First-principles data

Formula & Case & Method & Remark & Height of the Si valence band maximum above that of amorphous SiO$_2$ [eV] & Conduction band minimum of amorphous SiO$_2$ relative to the Si conduction band minimum [eV] \\
\hline
stack of HfO2/nitrided SiO2 on Si(001) & interface 4, the lower (001) face of Si against SiO2 & HISS & one small model of the interface; the same calculation in HSE06 missed its lab check & 4.46 & 2.67 \\